First-principles data

Within r2SCAN, diffusion of the pair of substitutional Al and a vacancy on Ta sites along the (0001) twin boundary in WC-type TaN (remark: not checked against measurements; not relaxed in its magnetic state) is found to have a minimum migration barrier over directions, relative to the bulk value of 0.07 eV and a migration barrier in the easiest direction minus the bulk's, plus the segregation energy of -1.25 eV.
diffusion of the pair of substitutional S and a vacancy on Sc sites along the Σ5 (310)[001] symmetric tilt grain boundary in L12 Al3Sc was studied in PBEsol (remark: not checked against measurements; a path might leave an antisite behind; may depend on the cell's width; a lower path may exist), where its minimum migration barrier over directions, relative to the bulk value equals -0.60 eV and its migration barrier in the easiest direction minus the bulk's, plus the segregation energy equals -2.35 eV.